r2SCAN + T-matrix and Boltzmann transport predicts that Ti_Ga in ZB gallium monoarsenide (1 × 10^20 defects per cm^3, each with charge -1 and 2 unpaired electrons, no phonon scattering by free carriers) (remark: this method missed its lab check on dopants that give free carriers; the defect's scattering is probably a little low; leaves out scattering by the defect's spin or reorientation) has a phonon thermal conductivity at 200 K of 41.6 W/(m·K), a phonon thermal conductivity at 400 K of 22.6 W/(m·K) and a phonon thermal conductivity at 600 K of 15.4 W/(m·K).